First-principles data

- RuSn2 in I4/mcm: DFT (PBEsol) density of states within about 0.2 eV of the Fermi level 0.661 states/eV per atom
- MgO₂Zn(11-20) slab in R3m, No. 160, 8.1-Å-thick slab: HSE06@PBE computed band gap 3.67 eV; vs measured: Mg0.5Zn0.5O (alloy): band gap = 4.5 eV (film, metastable solid solution)
- Ga2AlAsSb2 in Imm2: DFT (PBE) energy of formation -0.23 eV/atom
- B₄MgSc in Immm, No. 71: DFT (r2SCAN) volume 9.8 Å³/atom